Calculated properties

DFT-LDA predicts that SnSiO4 in Cmmm, orthorhombic has an ε(0) of 12.2. PBE+U gives MgCdCr3O8 in P63mc, hexagonal a unit cell dimension a of 5.917 Å and a unit-cell edge length c of 10.03 Å. DFT (PBE) predicts that zirconium monocarbide in Fm-3m, cubic (on the lattice of TiC) has an average DOS within approximately ±0.2 eV of the Fermi level of 0.125 states/eV per atom. DFT (PBEsol) gives YZrPt4 in F-43m, cubic (at 10 GPa) an average DOS within approximately ±0.2 eV of the Fermi level of 0.582 states/eV per atom. WC gives zincblende scandium mononitride in F-43m, cubic a calculated bandgap energy of 2.35 eV. Measurements on ScN (Fm-3m) find a band gap of 0.9 eV. revPBE gives LaNiHgSi in Cmmm, orthorhombic (-1% biaxial strain in the (001) plane) an average DOS within approximately ±0.2 eV of the Fermi level of 0.667 states/eV per atom. PET-OMat-S+D3(BJ) (machine-learned potential) predicts that MoSeTe in P63mc, hexagonal (-1% biaxial strain in the (0001) plane) has an average volume per atom of 21.5 Å3/atom. DFT (PBE) gives TaNbW2 in F-43m, cubic (at 6 GPa) an average volume per atom of 16.5 Å3/atom. DFT-LDA gives strontium magnesium tungstate in I4/m, tetragonal a calculated bandgap energy of 3.03 eV. As measured, Sr2MgWO6 (I4/m) has an optical gap of 3.6 eV (onset of absorption, approximate). DFT (PBEsol) gives AuIn4 in C2/m, monoclinic (-1% biaxial strain in the (100) plane) a longest Au–X distance (X = first-shell neighbor) of 2.806 Å and an out-of-plane strain normal to (100) of 1.127 %. TPSS predicts that Ta2MoOs in Fm-3m, cubic (+3% biaxial strain in the (001) plane) has an average DOS within approximately ±0.2 eV of the Fermi level of 0.288 states/eV per atom and a Fermi-surface average of vF of 4.672 10⁵ m/s. SevenNet-l3i5 (machine-learned potential) gives MnRu2CoGe2 in P3m1 a formation enthalpy of -0.20 eV atom⁻¹. AM05 predicts that TiWN in Cm, monoclinic (-2.25% biaxial strain in the (001) plane) has an average volume per atom of 11.6 Å3/atom. DFT (PBE) predicts that zincblende gallium(III) antimonide (+1% uniaxial strain along [001]) has a strain energy of 0.410 meV/atom and a σ_uniaxial (tensile > 0) of 0.536 GPa. optB88-vdW predicts that SnSi7C8 in Cm, monoclinic has an orientationally averaged effective hole mass (harmonic average) of 0.717 mₑ. DFT (PBEsol) gives tin(II) sulfide in Pnma, orthorhombic (remark: doubtful: the k-points may have missed a band edge, or a crossing of bands) a calculated bandgap energy of 0.61 eV. In the lab, it shows a band gap of 1.1 eV (herzenbergite, indirect).